DFT results

- amorphous Sb36Se64: r2SCAN+rVV10 (remark: a learned potential made the glass) phonon heat capacity C_v(500 K) in the harmonic approximation 0.261 kJ/(kg K), phonon heat capacity C_v(600 K) in the harmonic approximation 0.262 kJ/(kg K)
- amorphous SiO0.068N1.288: r2SCAN+rVV10 (remark: a learned potential made the glass) phonon heat capacity C_v(100 K) in the harmonic approximation 0.152 kJ/(kg K), phonon heat capacity C_v(150 K) in the harmonic approximation 0.302 kJ/(kg K), phonon heat capacity C_v(200 K) in the harmonic approximation 0.444 kJ/(kg K), phonon heat capacity C_v(250 K) in the harmonic approximation 0.572 kJ/(kg K), phonon heat capacity C_v(300 K) in the harmonic approximation 0.681 kJ/(kg K), phonon heat capacity C_v(400 K) in the harmonic approximation 0.845 kJ/(kg K)